Simulation summary

Task: estimate the optB88-vdW result for C2H3InClN in P2_1/m (at a pressure of 0.5 GPa).
Answer: CBM effective mass 0.08 m_e

Task: estimate the DFT-LDA result for B3 BeTe (+2.4% [110] uniaxial strain).
Answer: CBM effective mass 0.35 m_e

Q: What does r2SCAN meta-GGA give for Pb2Hg2ZnTe5 in I-4m2 (on the lattice of Cd2Hg2ZnTe5)?
A: The CBM effective mass is 0.41 m_e.

Q: What does TASK give for BaZnS2O8 in P-3?
A: The CBM effective mass is 0.66 m_e.